Calculated properties

Formula; Symmetry; Case; Functional; Largest long-lived d-shell local moment in the paramagnetic state [μ_B]; Largest equal-time local magnetic moment of any d shell [μ_B]
vanadium monotelluride; Cmcm; +1% isotropic strain within the (001) plane; PBEsol+DMFT; 2.581; 2.887